Sc8FeBi2 (Immm) by DFT (r2SCAN) => largest spin moment within a sphere 0.66 μB
FeSbAs (P21/c) by DFT (r2SCAN) => largest spin moment within a sphere 1.98 μB, best other order less best altermagnet -18 meV per magnetic atom
FeScF5 (P21/c) by r2SCAN+U => largest spin moment within a sphere 3.39 μB, mean spin splitting in the top 1 eV of filled states 0.000 eV, mean spin splitting in the bottom 1 eV of empty states 0.004 eV, best other order less best altermagnet 0.0 meV per magnetic atom
Li3AmSb2 (P-3m1) by DFT (r2SCAN) => largest spin moment within a sphere 6.40 μB
RaMnO3 (P63/mmc) by r2SCAN+U => largest spin moment within a sphere 2.55 μB, best other order less best altermagnet -1.0 meV per magnetic atom
Na4Mn2O5 (Fddd) by r2SCAN+U => largest spin moment within a sphere 3.24 μB, best other order less best altermagnet -0.1 meV per magnetic atom
Mn4ZnInC2 (P-6m2) by DFT (r2SCAN) => largest spin moment within a sphere 2.59 μB, mean spin splitting in the top 1 eV of filled states 0.022 eV, mean spin splitting in the bottom 1 eV of empty states 0.024 eV, largest spin polarisation of a current 0.0 %, best other order less best altermagnet 8.2 meV per magnetic atom
SrCrTeO6 (P312) by DFT (r2SCAN) => largest spin moment within a sphere 1.63 μB
Sc6C3P (P21/m) by DFT (r2SCAN) => largest spin moment within a sphere 0.08 μB
Ag3OsBr8 (C222) by r2SCAN+rVV10 => largest spin moment within a sphere 1.23 μB
TiNi (I4/mmm) by DFT (r2SCAN) => largest spin moment within a sphere 0.96 μB
La5FeAu2 (Pbam) by DFT (r2SCAN) => largest spin moment within a sphere 0.85 μB, best other order less best altermagnet -12 meV per magnetic atom